Compound; System; Functional; Remark; Result
free-standing (110) slab of cubic (Fm-3m) ZrO2 with 8 cation layers; after adsorption of 3 H2O per 36 Å² on each of the two surfaces; r²SCAN+rVV10; "not checked against measurements; the film left that phase as it relaxed, and what it became depends on the search; some molecules are loosely bound and turn easily; sensitive to the arrangement of H"; "mean bond length of O bound to 3 cations (at the face with the higher vacuum level) 2.08 Å; mean Bader charge of O bound to 3 cations (at the face with the higher vacuum level) -1.32 e; mean bond length of OH bound to 1 cation (at the face with the higher vacuum level) 2.02 Å; mean Bader charge of OH bound to 1 cation (at the face with the higher vacuum level) -0.67 e; mean bond length of OH bound to 2 cations (at the face with the higher vacuum level) 2.20 Å; mean Bader charge of OH bound to 2 cations (at the face with the higher vacuum level) -0.70 e"
a free-standing (01-11) film of 6 cation layers cut from hexagonal (P-3m1) La2O3; indexed on a 3.9 × 3.9 × 6.1 Å cell, 2×1 cell, with 3 × (O replaced by 2 F) on each face per 55 Å² cell; r²SCAN+rVV10; not checked against measurements; "mean bond length of O bound to 3 cations (at the surface) 2.30 Å; mean Bader charge of O bound to 3 cations (at the surface) -1.34 e; mean bond length of O bound to 4 cations (at the surface) 2.38 Å; mean Bader charge of O bound to 4 cations (at the surface) -1.35 e"
free-standing wz-ZnO(0001) (bulk space group P6_3mc, thickness of 6 cation layers); 2×2 slab, F⁻ on the positive side and H⁺ on the negative side, each at a coverage of 3 per 36 Å²; r²SCAN+rVV10; not checked against measurements; "mean bond length of O bound to 3 cations (at the polarization's negative face) 1.91 Å; mean Bader charge of O bound to 3 cations (at the polarization's negative face) -1.26 e; mean bond length of OH bound to 3 cations (at the polarization's negative face) 2.05 Å; mean Bader charge of OH bound to 3 cations (at the polarization's negative face) -0.72 e"